DFT results

theta-aluminium oxide, pair made of a H interstitial defect and N substituting for O, S = 1/2 center of charge +1 and roughly C1 symmetry, on the O site coordinated by 3 Al at 1.79 Å on average | DD-PBE0 on HSE06 geometries (remark: this charge is never the stable one) | net spin on all the Al atoms: 0.00 electrons | net spin on all the H atoms: 0.00 electrons | net spin on all the N atoms: 0.87 electrons | net spin on all the O atoms: 0.13 electrons
short-circuited Ru(0001)/Hf0.5Zr0.5O2(111)/Ru(0001) capacitor with a polar Pca2_1 film, 6 cation planes thick, ordered alloy, hcp Ru strained to fit the film, abrupt single-domain model, polarization counted from cubic fluorite, with Ta in place of the metal of the electrode's first plane at its top interface | RPBE on r²SCAN+rVV10 geometries (remark: not checked against measurements; an electrode reconstructed) | difference between the polarities in the two interfaces' mean electron barrier (polarized up minus down): -0.14 eV | energy difference between the polarities (polarized up minus down): 0.29 J/m²